Computed values

## SiH2F2 adsorbed on Si-terminated TiSi2(111) (Strukturbericht C54)
optB88-vdW//rev-vdW-DF2 results
remark: the same calculation in rev-vdW-DF2 missed its lab check; some starts fell apart, so it may be short-lived
energy of adsorption (negative = exothermic): -0.33 eV
formation energy referenced to gas-phase HF, SiH4 and H2: -2.92 eV

## COS adsorbate on a fluorinated α-Al2O3(0001) slab, 15.3 bridging F atoms/nm², non-dissociative adsorption, θ = 0.73 nm⁻²
rev-vdW-DF2//r2SCAN+rVV10 results
remark: not checked against measurements
adsorption energy, defined as E(adsorbate/surface) − E(surface) − E(free adsorbate): -0.17 eV

## Si–Si bond breaking by HF attack on SiH2(SiH3)-SiH3 in water (cluster model for Si), 3 extra explicit H2O, [etchant] = 1 M, direct route, no adduct
r2SCAN-D4/SMD//B3LYP-D4 results
remark: this method missed its lab check
Gibbs free energy of activation ΔG‡ at 25 °C for the greatest climb from the reactants or any previously reached minimum: 103.5 kJ mol⁻¹
lg(k/s⁻¹) per bond from Eyring theory at 25 °C and c(etchant) = 1 mol/L: -5.3

## gas-phase ion-pair formation e⁻ + SrCp → Sr⁺ + Cp⁻ + e⁻
ωB97M-V//ωB97X-D3(BJ) results
remark: not checked against measurements
0 K thermochemical threshold energy: 6.85 eV

## SrF2 (111) surface, reaction Sr* + F* + Sn(acac)2(g) → Sr(acac)* + SnF(acac)(g) at a top Sr atom (originally bonded to 7 F), 1.29 nm² supercell
r2SCAN+rVV10 results
remark: not checked against measurements
ΔE_rxn for the ligand-uptake step: 0.18 eV

## Si(100)-(2×1) surface with one NH2 and one H per dimer (all NH2 on the same side of the dimer row), etch step (*Si)2(*SiH)Si(NH2) + HF(g) → (*Si)2(*SiH)SiF + NH3(g) (HF replacing NH2), cell area 1.18 nm²
HSE06-D3(BJ)//r2SCAN+rVV10 results
remark: its k-points omit Γ, so the gap may be too wide
computed band gap of the thin slab before the reaction step, including surface states: 1.96 eV
E_HOMO (slab, before reaction, vs. vacuum): -4.84 eV
lowest unoccupied level of the slab relative to the vacuum level before reaction: -2.87 eV
computed electronic gap of the thin product slab (surface states included, no gas-phase products present): 1.99 eV
vacuum-referenced energy of the slab's highest occupied state after reaction and desorption of any volatile product: -5.05 eV
position of the slab's lowest empty electronic level after the step and loss of any gaseous product (vacuum level set to zero): -3.07 eV

## gas-phase reaction Al(C2H5)2I → Al(C2H5)I + C2H5
a collision-limit estimate on PBE0-D3(BJ) with Lindemann falloff results
remark: not checked against measurements
lg(k_upper / s⁻¹) at 300 °C, 100 Pa of N2: -6.6

## (3-aminopropyl)triethoxysilane adsorbed on Ru(0001), with a full layer of H in fcc hollows, coverage 0.63 per nm², reacted: SiC9H24NO3 (with H from the surface, unbound)
rev-vdW-DF2 results
remark: not checked against measurements; other products may be lower
energy change on reactive adsorption of the gas-phase molecule (negative if exothermic): -1.30 eV

## gaseous AsHF, name: fluorohydridoarsenic
ωB97X-D3(BJ) results
vibrational wavenumber in the harmonic approximation (mode 1 out of 3, lowest first): 688 cm-1
vibrational wavenumber in the harmonic approximation (mode 2 out of 3, lowest first): 844 cm-1
vibrational wavenumber in the harmonic approximation (mode 3 out of 3, lowest first): 2204 cm-1

## ScPtGa (Pnma), r2SCAN-relaxed structure, b < a < c
r2SCAN+SOC + Boltzmann transport with a constant relaxation time results
remark: the same calculation in r2SCAN missed its lab check on Hall coefficients for a constant mean free path; a component's sign depends on the scattering that is assumed; so anisotropic that a polycrystal's value can lie far from the mean
ordinary Hall effect (OHE) coefficient in a weak a-axis magnetic field at 295 K (negative for electrons): 6.26 ×10⁻¹⁰ m³/C
ordinary R_H at 295 K (H ∥ b, low-field limit, negative if electron-like): 2.15 ×10⁻¹⁰ m³/C
low-field ordinary Hall coefficient R_H at 295 K for B ∥ c: 1.30 ×10⁻¹⁰ m³/C
ordinary ⟨R_H⟩ (295 K, B → 0, orientation average): 3.24 ×10⁻¹⁰ m³/C

## HfO2 (polar orthorhombic, No. 29) doped with Sc and W on 6.25% and 3.12% of the cation sites respectively, unstressed, one Hf29Sc2WO64 special quasi-random structure, single-domain, long axis labelled 1, positive 3 along the polarization relative to the fluorite parent phase
HSE06 results
remark: not checked against measurements
d33: -1.7 pm/V
d31: -5.5 pm/V
d32: -1.5 pm/V
d15: -4.4 pm/V
d24: 5.4 pm/V
d33,f (clamped film, along c): -3.47 pm/V

## the gas-phase dissociative electron attachment e⁻ + CH3OO → OCH3 + O⁻, parent molecule: methylperoxyl radical
B2GP-PLYP-D3(BJ)//ωB97X-D3(BJ) results
remark: not checked against measurements
0 K thermochemical threshold energy: 1.08 eV

## phosphorus-doped SiGe (F-43m) with a dopant concentration of 8.7×10²⁰ atoms/cm³ (3.7% of the silicon replaced), ordered-alloy model without spin-orbit coupling, periodic arrangement of neutral dopant atoms, undoped bulk r2SCAN cell dimensions
LAK on r2SCAN geometries results
remark: not checked against measurements
VBM energy of the doped crystal relative to the pristine VBM, after alignment at the host cores: -0.062 eV
retained spectral weight at the valence band maximum (VBM): 98 %
proportion of the VBM wavefunction residing on P: 1.4 %
ΔE_CBM (doped minus undoped, host cores aligned): -0.059 eV
unfolded spectral weight of the conduction band minimum: 96 %
P character of the CBM: 4.1 %

## interstitial O in amorphous In-Ga-Zn-O with an In:Ga:Zn atomic ratio of 1:1:4, at a site where it rests at charge 0 as a peroxide ion, with O bonded to Ga at 1.87 Å, Zn at 2.01 Å, and O bonded to In at 2.10 Å, Ga at 2.16 Å
HISS results
remark: a learned potential made the glass; not checked against measurements, and a related check on crystals missed; one site in one model; includes a lasting rearrangement of the glass
(0/2−) thermodynamic transition level below the conduction band edge: 2.01 eV
(0/2−) thermodynamic transition level above the valence band edge: 1.30 eV

## α-quartz silicon(IV) oxide (P3_221), O vacancy (V_O), charge -1, spin 1/2, about C1 symmetry, nucleus: O with 2 Si at 1.60 to 1.62 Å, 3.74 Å from the atom with the most spin
r2SCAN on HSE06 geometries results
remark: a lower, rearranged state exists
¹⁷O quadrupole coupling constant: -5.32 MHz
site spin magnetisation (Voronoi-cell integration): 0.018 electrons

## GaF3 in amorphous form, reaction Ga* + 3 F* + HCl(g) → Ga vacancy + GaF2Cl(g) + HF(g) at a top Ga atom (originally bonded to 5 F), 1.39 nm² supercell
HSE06-D3(BJ)//r2SCAN+rVV10 results
remark: r2SCAN+rVV10 missed its lab check on which materials etch; one site of one small amorphous model
overall energy of reaction per atom etched: 2.31 eV

## reaction CdF2(g) + e⁻ → CdF(g) + F⁻(g)
r2SCAN-D4//ωB97X-D3(BJ) results
remark: not checked against measurements
0 K thermochemical threshold energy: 1.13 eV

## gaseous TaCl5(C2H4), name: pentachloro(ethylene)tantalum
ωB97X-D3(BJ) results
E_ZPE: 1.672 eV

## otherwise H-covered Si(001)-2×1, with one C atom as the first atom's partner in its dimer, reaction Cl* + H* → HCl(g) (recombinative desorption) at neighbouring atoms of two dimers in one row (Si-Cl and Si-H), 2.36 nm² cell
r2SCAN+rVV10 results
remark: this method missed its lab check on barriers; a state with two lone dangling bonds may have a lower, spin-polarized form; the saddle may be that of another motion
barrier height: 3.22 eV
ΔE‡_rev (adsorbed products): 0.06 eV
energetic span δE, max(E_j − E_i) with state j after state i, desorption included: 3.32 eV

## O vacancy in the vicinity of the a-Al2O3/a-ZrO2 interface, a-Al2O3 side, 0.1 Å from interface 1, local coordination 1 Al + 2 Zr
HISS results
remark: one site in one model; a nearby site is lower; a lower state of another sort isn't counted; the same calculation in HSE06 missed its lab check
effective correlation energy U_eff at charge state -1: 0.83 eV

## Co(0001) with an adatom, reaction CoCl2* + CO(g) → CoCl2(CO)* at the added Co atom (originally bonded to 3 Co), 1.31 nm² cell
rev-vdW-DF2//r2SCAN+rVV10 results
remark: not checked against measurements; a state may be metastable
ΔE_rxn for the ligand-uptake step: -1.64 eV

## amorphous multicomponent oxide with In, Ga and Zn cations in a mole ratio of 3:1:2, O atom (bonded to 2 In and 1 Ga; 3.00 Å from the defect) at interstitial H (charge +1; as a hydroxyl; nearest metals Zn at 2.3 Å, Zn at 2.3 Å, In at 2.6 Å, In at 2.9 Å and In at 3.0 Å)
HSE06 on r2SCAN geometries results
remark: such values missed their lab check; a learned potential made the glass
oxygen-17 quadrupolar coupling C_Q: 5.06 MHz

## gaseous PtOF2⁺, cation of: difluorooxoplatinum
ωB97M-V//ωB97X-D3(BJ) results
ground-state multiplicity: 2

## low-density amorphous InGaZnO4 (5.53 g/cm³), In atom (bonded to 5 O; 3.57 Å from the defect) at interstitial H (charge +1; as a hydroxyl; nearest metals Zn at 2.4 Å, Zn at 2.5 Å, Zn at 2.7 Å, In at 3.1 Å and Ga at 3.4 Å)
HSE06 on r2SCAN geometries results
remark: such values missed their lab check, which had only other elements; a learned potential made the glass; includes a lasting rearrangement of the glass
¹¹⁵In C_Q: 201 MHz